Simulation summary

Q: What does DFT (r2SCAN) give for RuSb [Pnma]?
A: The E_form is -0.15 eV atom⁻¹.

Task: estimate the r2SCAN+rVV10 result for β-Li3N [P63/mmc].
Answer: E_form -0.46 eV atom⁻¹
In experiments on Li3N (P6/mmm), the formation enthalpy is -164.56 kJ/mol (298 K).